Within rev-vdW-DF2, the reaction SiH3OCH(CH2N(CH3)2)(CH3)* → SiH2OCH(CH2N(CH3)2)(CH3)* + H* on Cu(111) (remark: not checked against measurements) is found to have a reaction energy relative to isolated adsorbed species, without coadsorbate interactions of -0.71 eV. an intermediate in the gas-phase exchange of ligands between TiBr4 and Al(CH3)2Cl to give TiBr3Cl and Al(CH3)2Br (singlet, both breaking and forming bonds present) was studied in PW6B95-D3(BJ)//ωB97X-D3(BJ) (remark: not checked against measurements), where its relative enthalpy at 298 K (vs. separated reactants) equals -51.9 kJ mol⁻¹. The N–N complex (N_i–N_i) in 4H-CSi [P63mc] (4H polytype, charge +1, spin 1/2, about C1 symmetry, nucleus: Si with 4 C at 1.85 to 1.90 Å, 2.78 Å from the atom with the most spin) was studied in r2SCAN on HSE06 geometries (remark: this charge is never the stable one), where its net spin within the atom's Voronoi cell equals 0.064 electrons. An O atom (bonded to 1 In, 1 Ga and 1 Zn; 3.14 Å from the defect) at an O vacancy (charge +2; the missing O was bonded to 3 In and 1 Ga; nearest metals In at 1.7 Å, Ga at 2.5 Å, In at 2.5 Å, In at 2.6 Å and Zn at 3.0 Å) in amorphous InGaZnO4 of low density (5.53 g/cm³) was studied in HSE06 on r2SCAN geometries (remark: such values missed their lab check; a learned potential made the glass; includes a lasting rearrangement of the glass), where its ¹⁷O C_Q equals -5.17 MHz. Within r2SCAN on r2SCAN+rVV10 geometries, a surface Si atom (bonded to 3 O, and to O of the adsorbate; 1.3 Å below the adsorbate-free surface's top heavy atom) beside reacted benzaldehyde (inserted into a surface Si-O bond) on amorphous SiO2 with 4.1 OH per nm² (coverage 0.69 per nm²) (remark: one small patch, and a learned potential made the glass; the surface is metastable, as it has a lower form; other products may be lower) is found to have a ground-state QTAIM charge of Si of 3.22 e and a final-state Bader charge of Si, including the core-hole charge of 3.48 e. Within transition-state theory on r2SCAN-D4//PBE0-D3(BJ), the gas-phase reaction Ni(EtCp)2 + HF → Ni(EtCp)F + EtCpH (remark: not checked against measurements; the saddle lies below the separated products; the barrier from the reactants' complex may be much higher) is found to have a log10 of the effective first-order rate constant in s⁻¹ for 100 Pa of coreactant at 200 °C of -1.5, a log10 of the effective first-order rate constant in s⁻¹ for 100 Pa of coreactant at 300 °C of -0.8 and a log10 of the effective first-order rate constant in s⁻¹ for 100 Pa of coreactant at 400 °C of -0.3. Within PBE0-D3(BJ)//ωB97X-D3(BJ), the gas-phase ion-pair formation e⁻ + Mo(NtBu)(NH2)2 → Mo(NtBu)(NH2)⁺ + NH2⁻ + e⁻ (remark: not checked against measurements; a ground state's spin is unsure) is found to have a thermochemical threshold at 0 K of 9.19 eV. Within r2SCAN+rVV10, the reaction Si-O + HCl → Si-Cl + H-O of one molecule with one Si-O bond in amorphous carbon-doped silicon oxide (SiCOH) with a methyl/Si molar ratio of one third (represented by Si30C10O55H30) (with the unreacted molecule next to a single site chosen for low TS energy (bond length 1.65 Å, attacked Si bound to 3 O and 1 C, leaving O bound to 2 Si at 122° to the bond)) (remark: the glass is a bond-switching model) is found to have a distance between the attacked Si and the leaving O of 1.67 Å, a distance between the attacked Si and the Cl of the molecule of 4.21 Å, a distance between the attacking molecule's chlorine and the transferring hydrogen of 1.29 Å and an interatomic distance between the departing O and the migrating H of 1.95 Å. Within DFT (r2SCAN), an O atom (bonded to 2 In, 1 Ga and 1 Zn; 3.91 Å from the defect) at interstitial H (charge +1; as a hydroxyl; nearest metals In at 2.6 Å, In at 2.6 Å, In at 2.7 Å, Ga at 2.8 Å and Ga at 2.9 Å) in amorphous In-Ga-Zn oxide (In:Ga:Zn = 3:1:2) (remark: not checked against measurements; a learned potential made the glass; without the cell's charged background, about 0.2 eV higher per unit of positive charge; with the core hole its sign may differ) is found to have an O 1s XPS binding energy shift (initial-state approximation) referenced to the mean of all O sites in the defect-free film of 0.20 eV and a defect-induced initial-state shift in the O 1s binding energy of the same atom of 0.43 eV. S substituting for Ti at the (113) twin boundary in C54 TiSi2 (2.79 solute atoms per nm², with a the shortest axis and c the longest) was studied in PBEsol + Landauer transport (remark: the same calculation in r2SCAN missed its lab check on pure metals' clean boundaries; may not be converged), where its ΔRA relative to the clean boundary equals 1.12 fΩ m², its specific resistance equals 2.78 fΩ m², its mean electron reflection probability equals 62.5 % and its Landauer conductance per unit area equals 0.2250 ×10¹⁵ S/m². Within r2SCAN+rVV10, Ca-doped tetragonal (P42/nmc) ZrO2 with Ca on 3.12% of cation sites and compensating vacancies on 1.56% of O sites (Zr31CaO63 SQS supercell, one configuration, matched to the polar phase's (111) plane at -2% biaxial strain, own lowest-energy orientation) (remark: not checked against measurements) is found to have a short lattice constant of the pseudocubic cell of 5.078 Å, an intermediate pseudocubic lattice constant of 5.079 Å and a max(apc, bpc, cpc) of 5.192 Å. the reaction Ru(Me-amd)2(CO)2* → Ru(Me-amd)(CO)2* + Me-amd* on Ru/Si-terminated CsCl-type RuSi(110) (Me-amd: N,N'-dimethylacetamidinate) was studied in harmonic transition-state theory on r2SCAN+rVV10//rev-vdW-DF2 (remark: the same calculation in rev-vdW-DF2 missed its lab check on barriers; DFT didn't follow the whole path), where its base-10 logarithm of the forward reaction rate constant in s⁻¹ at 200 °C equals 6.0, its base-10 logarithm of the forward reaction rate constant in s⁻¹ at 300 °C equals 6.8, its base-10 logarithm of the forward reaction rate constant in s⁻¹ at 400 °C equals 7.3, its log10 of the reverse rate constant in s⁻¹ at 300 °C, per site at unit coverages equals -16.7 and its log₁₀ of the surface reaction probability per collision from the gas phase at 300 °C equals -2.9. Within transition-state theory on r2SCAN+rVV10, the reaction [C2H3O2]* + Ru(C6H6)(chd) → [C2H3O2]Ru(C6H6)* + chd (Ru(C6H6)(chd) = (benzene)(1,3-cyclohexadiene)ruthenium) at a full inhibitor layer of acetic acid (bound by AcOH → C2H3O2* + ½ H2; 7.6 per nm²), less one molecule per cell, on clean Ru(0001) (1.57 nm² supercell, gas pressure 10 Pa) (remark: not checked against measurements; from a constrained structure, not a true saddle; with estimated vibrations) is found to have a log10 of the pre-exponential factor for the reaction from the adsorbed state in s⁻¹ at 250 °C of 12.9 and a base-10 logarithm of the unimolecular rate constant from the adsorbed state in s⁻¹ at 250 °C of -12.3. an isolated pair of neutral Li and Mn atoms (lowest electronic state found, spin-unrestricted) was studied in scalar-relativistic r2SCAN, where its ⟨S²⟩ value at R = 0.3 Å equals 2.01, its ⟨S²⟩ value at R = 0.35 Å equals 2.01, its ⟨S²⟩ value at R = 0.4 Å equals 2.01, its ⟨S²⟩ value at R = 0.45 Å equals 1.00, its ⟨S²⟩ value at R = 0.5 Å equals 1.00 and its ⟨S²⟩ value at R = 0.6 Å equals 1.00. the gas-phase dissociative electron attachment e⁻ + Ga(allyl)Me2 → Ga(allyl)Me⁻ + CH3 was studied in B2GP-PLYP-D3(BJ)//ωB97X-D3(BJ) (remark: not checked against measurements), where its thermochemical threshold at 0 K equals 1.86 eV. orthorhombic Ru2Si (ruthenium silicide) [Pnma] (stoichiometric composition) was studied in r2SCAN + transition-state theory with r2SCAN vibrations (remark: this method missed its lab check on diffusion in compounds; a lower path may exist), where its Arrhenius activation energy of the a-axis mass-transport diffusion coefficient of complete formula units (not a tracer coefficient) at 300 °C equals 3.77 eV, its log10 of the mass-transport (not tracer) diffusion coefficient of whole formula units in cm²/s at 100 °C along the a axis equals -50.8, its log10 of the mass-transport (not tracer) diffusion coefficient of whole formula units in cm²/s at 300 °C along the a axis equals -33.1, its log10 of the mass-transport (not tracer) diffusion coefficient of whole formula units in cm²/s at 400 °C along the a axis equals -28.1, its D0 for net transport of whole formula units (not tracer), ∥ a equals 1 cm²/s and its activation volume for net-transport (non-tracer) diffusion of whole formula units along the a axis equals 0.95 atomic volumes. Within DFT-PBEsol, cubic Ru-Sn compound Ru3Sn7 [Im-3m] (after r2SCAN structural relaxation) is found to have a ρ₀λ product (constant mean free path approximation) of 25.4 ×10⁻¹⁶ Ω m². Within transition-state theory on rev-vdW-DF2//r2SCAN+rVV10, the reaction [C4H9S]* + MoO2Cl2 → Cl* + [C4H9S]MoO2Cl at a full inhibitor layer of butanethiol (bound by BuSH + OH* → C4H9S* + H2O; 3.3 per nm²) on a-HfO2 (6.7 OH/nm²) (1.19 nm² supercell, gas pressure 10 Pa) (remark: not checked against measurements; from a constrained structure, not a true saddle; in the adsorbed product the ligand only bridges to the surface; one patch of a glass that a learned potential made; the constraint may raise the top; the products lie above the transition state; with estimated vibrations) is found to have a log10 of the rate constant of the reverse reaction in s⁻¹ at 400 °C of 12.7. Within r2SCAN ΔSCF, substitutional Bi on the In site (BiIn) in bixbyite In2O3 (charge +2, on the In site with 6 O at 2.18 Å, atom: O with 1 Bi at 2.12 Å and 3 In at 2.20 to 2.30 Å, 2.1 Å from the defect) (remark: such values missed their lab check) is found to have an O 1s core-level binding energy shift from the defect-free crystal of 1.26 eV, an initial-state contribution to the O 1s core-level shift relative to the perfect crystal of 1.53 eV and a final-state relaxation contribution to the O 1s BE shift from the perfect-lattice value of -0.27 eV. The reaction aniline → C6H6N* + H* (by C-H scission) on clean Ir(111) (surface cell area 1.02 nm²) was studied in r2SCAN+rVV10 (remark: this method missed its lab check on barriers), where its activation energy Ea referenced to the adsorbed state equals 1.34 eV and its transition-state energy relative to the separated reactants equals -1.58 eV. The etch step (*Ge)(*Si)(*SiF)SiF + HF(g) → (*Ge)(*Si)SiF2 + *SiHF (HF breaking the Si-Si dimer bond; Ge in place of one of the site's Si neighbours) on Si(100)-(2×1) passivated with one F per dimer atom (two per dimer) (1.18 nm² supercell) was studied in r2SCAN+rVV10, where its Si-F separation at the saddle point (bond formed in the reaction) equals 1.95 Å, its Si-H separation at the saddle point (bond formed in the reaction) equals 2.10 Å, its F-H separation at the saddle point (bond broken in the reaction) equals 1.01 Å, its Si-Si distance at the transition state, a bond that the reaction breaks equals 2.96 Å and its lower limit of the imaginary vibrational frequency at the transition state equals 394 1/cm. Within r2SCAN with half a core hole, an O atom (neighbours Zn at 1.87 Å (which has 4 O), Zn at 1.99 Å (4 O), In at 2.03 Å (4 O)) in amorphous mixed oxide of indium, gallium and zinc in the atomic proportions 4:2:3 (quenched structure 3, no defects, broadening of 1 eV, energy axis shifted so the ZnO peak matches experiment) (remark: such values missed their lab check; a learned potential made the glass) is found to have an O K-edge absorption onset at a cross section of 0.25 Mb of 530.94 eV, a centre of gravity of the oxygen K-edge X-ray absorption spectrum over 528–548 eV of 538.73 eV, an oxygen K-edge absorption peak energy (1st of 3 peaks) of 534.8 eV, an energy of the 2nd of 3 peaks in the O K-edge XANES of 538.1 eV and a photon energy at the 3rd of 3 O K-edge absorption maxima of 545.5 eV. An ordered monolayer of the phosphonic acid C2H7O3P (R-PO(OH)2 → RPO3H* + ½ H2, R = ethyl) on clean Co(0001) (surface density 3.81 molecules per nm², 1 in each cell) was studied in BEEF-vdW on rev-vdW-DF2 geometries (remark: not checked against measurements; uncertain by about 0.2 μB), where its change in spin moment of the ferromagnetic slab upon adsorption equals 0.1 μB per molecule. Within r2SCAN+rVV10//rev-vdW-DF2, the reaction AlCl3* → AlCl2* + Cl* on Al/Ni-terminated NiAl(110) precovered with 7.5 Cl per nm² (0.94 nm² cell) (remark: the same calculation in rev-vdW-DF2 missed its lab check on clean surfaces' barriers; the barrier may be too high, as the path starts above the reactants' lowest state; the saddle has no imaginary mode on a rigid slab) is found to have a ΔETS relative to the clean surface (gas-phase reference for both) of 1.73 eV. Within DFT-PBEsol, orthorhombic Zr-Sn compound ZrSn2 [Fddd] (r2SCAN-optimized geometry with lattice parameters a < b < c) is found to have a vF (Fermi-surface average) of 7.42 ×10⁵ m/s. Within transition-state theory on rev-vdW-DF2//r2SCAN+rVV10, WF6 adsorbed on a full inhibitor layer of bis(dimethylamino)dimethylsilane (bound by SiMe2(NMe2)2 + H* → SiC4H12N* + C2H7N; 1.8 per nm²), less one molecule per cell, on amorphous Al2O3 with 7.2 OH per nm² (1.11 nm² cell, gas at 10 Pa) (remark: not checked against measurements; one patch of a glass that a learned potential made; the slab has a lower form; with estimated vibrations) is found to have a log₁₀ of the equilibrium fractional surface coverage of the undissociated molecule at 400 °C, reactions excluded of -8.3. Within transition-state theory with Eckart tunneling on ωB97M-V//ωB97X-D3(BJ), the gas-phase addition MoOF4 + SiH4 → MoH(SiH3O)F4 (remark: not checked against measurements; may be far slower at low pressure) is found to have a base-10 logarithm of the limiting high-pressure rate constant k∞ in cm³ molecule⁻¹ s⁻¹ at 100 °C of -32.7, a base-10 logarithm of the limiting high-pressure rate constant k∞ in cm³ molecule⁻¹ s⁻¹ at 200 °C of -28.5, a base-10 logarithm of the limiting high-pressure rate constant k∞ in cm³ molecule⁻¹ s⁻¹ at 300 °C of -25.7 and a base-10 logarithm of the limiting high-pressure rate constant k∞ in cm³ molecule⁻¹ s⁻¹ at 400 °C of -23.7. Within DFT (r2SCAN), substitutional Pd on the Ga site (PdGa) in wurtzite GaN [P63mc] (M_tot = 2 μ_B at q = +1, M_tot = 3 μ_B at q = 0) (remark: such values missed their lab check) is found to have a PL band width W(0 K) for electron capture by the +1 state of 0.38 eV. a Si dangling bond (backed by three N) near the interface of SiO2 on Si3N4 (model 2) (5.4 Å from interface 1 on the amorphous Si3N4 side) was studied in hybrid DFT (HSE06) (remark: one site in one model; a metastable level; this method missed its lab check), where its thermodynamic transition level ε(+1/0) relative to the valence band maximum of amorphous Si3N4 equals 1.80 eV. Within PBEsol + dilute-defect thermodynamics with r2SCAN vibrations, a vacant Al site (VAl) in orthorhombic Al-Re compound Al6Re [Cmcm] (site symmetry ..m, mult. 8) (remark: the same calculation in r2SCAN missed its lab check on diffusion in compounds) is found to have a log10 ceq (per lattice site) at 400 °C, stoichiometric composition of -17.5, a log10 of the equilibrium defect site fraction (per lattice site) at 400 °C, 0.2 at.% Al excess of -18.6 and a log10 of the equilibrium defect site fraction (per lattice site) at 400 °C, 0.2 at.% Re excess of -16.2. the reaction Sc(N(CH3)2)3(g) + 3 Al(CH3)3(g) + 3 H2(g) → Al3Sc(s) + 3 HCN(g) + 12 CH4(g) was studied in ωB97M-V with measured sublimation enthalpies and rev-vdW-DF2's formation energy of the solid (remark: this method missed its lab check), where its enthalpy of reaction at 298 K equals -3.35 eV. A free-standing 0.85 nm diameter [110] nanowire of CoAl [Pm-3m] (20 atoms per repeat, as Al10Co10, 300 K, current along the wire, by projection on atomic spheres) was studied in DFT-PBEsol, where its relative contribution of under-coordinated atoms to the ballistic conductance equals 86.0 %.